Calculated properties

formula	space group	case	method	ionisation energy [eV]
ThS2	Fm-3m	(111) surface, 11.4 Å film	EV93	5.9
(11-20)-oriented CMgN2 surface	P6_3/mmc	4.9 Å film	WC	4.8
InGa3Al2P6	C2	(100) surface, 5.9 Å film	DFT-PBEsol	5.6
IrSbS	Pca21	(010) surface, 18.1 Å film	SCAN+rVV10	5.0
(010)-oriented F4LiMn surface	P2_1/c	11.6 Å film	DFT-PBEsol	6.6
(11-20)-oriented CsRhSe2 surface	R3m	7.8 Å film	DFT (LDA)	3.1
(010)-oriented Cl2Eu surface	Pnma	6.6 Å film	HSE03	5.6
Hg2Zn3Se5	Imm2	(100) surface, 6.2 Å film	HISS	6.4
(110)-oriented ordered Sn0.8Ge0.2Se surface	I4	13.1 Å film	HISS	4.6
(110)-oriented ordered Ba0.5Sr0.5Te surface	P4/mmm	17.0 Å film	hybrid DFT (HSE06)	4.8
K2VBr6	Fm-3m	(111) surface, 5.9 Å film	hybrid DFT (HSE06)	7.0
(001)-oriented CsKO surface	C2/m	20.3 Å film	PBEsol+D3(BJ)	2.0
Ca2GaGeAs	P21/m	(010) surface, 4.1 Å film	r²SCAN+D3(BJ)	2.9
ReCr2O6	P42/mnm	(101) surface, 8.0 Å film	r²SCAN+rVV10	4.6
(100)-oriented AgGaO4Zn2 surface	I-42m	12.0 Å film	HISS	8.3
P2S3	Pmn2_1	two-dimensional crystal, 4 layers	DFT (r2SCAN)	6.3
(100)-oriented BaBiFMg surface	P4/nmm	9.3 Å film	DFT (r2SCAN)	3.3
(11-20)-oriented Ca2N2Sr surface	P-3m1	11.8 Å film	PBEsol+D3	1.9
(11-20)-oriented BaLi2Sb2Sr surface	P-3m1	4.8 Å film	TASK	2.8
Na3NbSe4	I-43m	(001) surface, 11.0 Å film	TASK	6.2
(010)-oriented AgRb2S4Ta surface	Fddd	13.5 Å film	DFT-PBEsol	4.8
(010)-oriented AuBaS3Sc surface	P2_1/m	5.9 Å film	hybrid DFT (HSE06)	5.1
AsSb2Se2	C2/m	two-dimensional crystal, 2 layers	PBEsol+D3(BJ)	4.2
PtNiS4	P2/m	sheet, 2 layers	rMS-RPBEl	5.6